crystal	symmetry	system	theory	remark	Y 3d core-level binding energy shift relative to the average over Y sites in the perfect crystal [eV]
cubic yttrium(III) oxide	Ia-3, #206	atom: Y with 6 O at 2.28 Å	r2SCAN ΔSCF	such values missed their lab check	0.08